First-principles data

We ran r2SCAN on a single interstitial La atom in a-Si$_3$N$_4$ (charge state +1, averaged over the lowest-energy site in each cell) (remark: this method missed its lab check; a learned potential made the glass; the guest binds to a flaw of the glass in some cells) and found that its shortest La–X distance (X = any atom) is 2.42 Å.